DFT results

- Sr3Ti2O6 (space group #71): r2SCAN+U density ρ 4.86 g/cm3
- Bi2(SO4)3 (space group #14): r²SCAN density ρ 4.58 g/cm3; vs expt.: Bi2(SO4)3 (phase not stated): density = 5.08 g/cm³
- Ge3(PO4)F3 (space group R3): r²SCAN density ρ 3.47 g/cm3
- AgMnP2S6 (space group #5): r2SCAN+rVV10 (remark: elastically unstable) density ρ 3.36 g/cm3
- Bi2ZnTiO6 (space group P4mm): r²SCAN density ρ 7.74 g/cm3
- CaGeP2 (space group #122): r²SCAN density ρ 3.14 g/cm3
- SrPdGaGe2 (space group #119): r²SCAN density ρ 6.74 g/cm3
- Ba2CrNbS6 (space group C2/m): r²SCAN density ρ 4.40 g/cm3
- La2Fe2Al2C (space group #12): r²SCAN density ρ 5.47 g/cm3
- Ba2Sr3 (space group R-3m): r²SCAN density ρ 2.93 g/cm3
- K2NpF6 (space group #71): r²SCAN density ρ 4.68 g/cm3
- ν-NdBO3: r²SCAN density ρ 5.52 g/cm3
- Ca2InGa7 (space group P-4m2): r²SCAN density ρ 5.44 g/cm3
- Mg5TaPt6 (space group #65): r²SCAN density ρ 12.8 g/cm3
- MgCrV3S8 (space group R3m): r²SCAN density ρ 3.32 g/cm3
- NaCl-type PuP: r²SCAN density ρ 9.74 g/cm3; vs expt.: density = 9.85 g/cm³ (fcc)
- MnNiAl12 (space group Amm2): r²SCAN density ρ 3.46 g/cm3
- Co3B (space group #62): r²SCAN density ρ 8.43 g/cm3; vs expt.: density = 8.131 g/cm³ (X-ray)
- Mg2CrNb2O8 (space group #15): r2SCAN+U density ρ 4.72 g/cm3
- Rb2CoVS4 (space group Fddd): r2SCAN+rVV10 density ρ 3.28 g/cm3
- PuNi (space group #63): r²SCAN density ρ 12.8 g/cm3; vs expt.: density = 12.9 g/cm³ (TlI type, X-ray)
- Sc2PtZn3 (space group #69): r²SCAN density ρ 7.88 g/cm3
- Ce2SiS5 (space group #14): r²SCAN density ρ 4.23 g/cm3; vs expt.: density = 4.28 g/cm³ (monoclinic, X-ray density)
- Ba2ZrTaS6 (space group #14): r²SCAN density ρ 5.11 g/cm3
- Ba7Ca5 (space group C2/m): r²SCAN density ρ 2.84 g/cm3
- C7H9CuMo3N5O10 (space group #11): r2SCAN+rVV10 density ρ 3.00 g/cm3
- CaZn8 (space group #139): r²SCAN (remark: elastically unstable) density ρ 6.39 g/cm3
- Ag2GeO2F2 (space group #12): r²SCAN density ρ 7.00 g/cm3
- C14H22I2N2O4PtS2 (space group P-1): r2SCAN+rVV10 density ρ 2.50 g/cm3
- MgZnGa3 (space group P21/m): r²SCAN density ρ 5.57 g/cm3
- Ti4Mn3Au (space group P4/mmm): r²SCAN density ρ 7.94 g/cm3
- Fe6GaGe (space group #123): r²SCAN (remark: elastically unstable) density ρ 8.19 g/cm3